Computed values

| compound | space group | case | functional | remark | m_e* [m_e] |
|---|---|---|---|---|---|
| monoclinic H3PO4 | Cm | under an applied pressure of 2 GPa | r2SCAN+D3(BJ) | - | 0.49 |
| cubic YOH | F-43m | in the LaOH lattice | PBEsol+U+SOC | - | 0.64 |
| delafossite CuGaO2 | - | +1.5% strain along the [11-20] axis, no transverse cell relaxation | HSE | - | 0.46 |
| rhombohedral KNaSr2Cl6 | R3 | +0.75% [11-20] uniaxial strain | HSE | - | 0.44 |
| monoclinic BaTa2Se2S4 | Cm | under an applied pressure of 2 GPa | r²SCAN | doubtful | 1.20 |
| C4Cl3CoO4Pb | R3 | on the lattice of C4Cl3CoO4Ge | r2SCAN+D3(BJ) | - | 2.07 |
| orthorhombic Pb2MgSe3 | Immm | (001) in-plane biaxial strain of +3%, no out-of-plane cell relaxation | GGA-PBEsol | doubtful | 0.18 |
| monoclinic C2H6Hg2O6Te2 | C2/c | under an applied pressure of 6 GPa | rVV10 | - | 0.51 |
| tetragonal PbPtO4 | I41md | - | r²SCAN | doubtful | 0.34 |
| monoclinic Rb2LiI3Br6 | C2/m | - | GGA-PBEsol | - | 0.75 |
| rhombohedral ordered Al0.5Ga1.5O3 | R3 | (0001) in-plane biaxial strain of +3%, no out-of-plane cell relaxation | GLLB-SC | - | 0.30 |
| hexagonal Mg3GaN3 | P63/mmc | - | GGA-PBEsol | doubtful: the gap is so narrow that the bands may be inverted | 0.13 |